Compound; Space group; System; Theory; Remark; Result
Nb; Im-3m; interstitial P; PBEsol + defect scattering theory; -; residual resistivity in the dilute limit 8.18 μΩ cm per at.%
Ag; Fm-3m; substitutional Ru dopant; r2SCAN + defect scattering theory; it's magnetic in only some functionals; residual resistivity in the dilute limit 5.68 μΩ cm per at.%
ZrAl3; I4/mmm; interstitial C, tetragonal D0₂₃ phase, Pearson symbol tI16; RPBE + defect scattering theory; not checked against measurements; residual resistivity in the dilute limit (averaged over directions) 12.4 μΩ cm per at.%
Ru; P63/mmc; substitutional Pt dopant; RPBE + defect scattering theory; -; residual resistivity in the dilute limit (averaged over directions) 1.26 μΩ cm per at.%
Al2Cu; I4/mcm; hydrogen displaced off-center from the copper lattice site; PBEsol + defect scattering theory; not checked against measurements; residual resistivity in the dilute limit (averaged over directions) 3.65 μΩ cm per at.%
Au; Fm-3m; substitutional Ir dopant; PBEsol + defect scattering theory; spin-orbit coupling would change it; residual resistivity in the dilute limit 3.97 μΩ cm per at.%
TiAl2; Cmmm; Ti interstitial, with b the longer of the a and b axes; PBEsol + defect scattering theory; not checked against measurements; residual resistivity in the dilute limit (averaged over directions) 49.8 μΩ cm per at.%
PdSi; Pnma; oxygen displaced off-center from the silicon lattice site; r2SCAN + defect scattering theory; not checked against measurements; "residual resistivity in the dilute limit (averaged over directions) 36.6 μΩ cm per at.%; residual resistivity in the dilute limit (along a) 21.9 μΩ cm per at.%; residual resistivity in the dilute limit (along b) 38.5 μΩ cm per at.%; residual resistivity in the dilute limit (along c) 49.4 μΩ cm per at.%"
Ta; Im-3m; substitutional Te dopant; r2SCAN + defect scattering theory; -; residual resistivity in the dilute limit 6.72 μΩ cm per at.%
Al3Ni2; P-3m1; Mg-on-Al substitution, Wyckoff position 1a of Al; LAK + defect scattering theory; not checked against measurements; residual resistivity in the dilute limit (averaged over directions) 1.83 μΩ cm per at.%
Os2Al3; I4/mmm; Os on Al's site, the 4e Al site; r2SCAN + defect scattering theory; "not checked against measurements; it's magnetic in only some functionals"; "residual resistivity in the dilute limit (averaged over directions) 58.0 μΩ cm per at.%; residual resistivity in the dilute limit (along a) 22.1 μΩ cm per at.%; residual resistivity in the dilute limit (along c) 130 μΩ cm per at.%"
HfAl; Cmcm; interstitial Hf, having pushed one Al off its site; LAK + defect scattering theory; "not checked against measurements; less reliable, as a host atom has left its site; may depend on the cell's size"; residual resistivity in the dilute limit (averaged over directions) 47.9 μΩ cm per at.%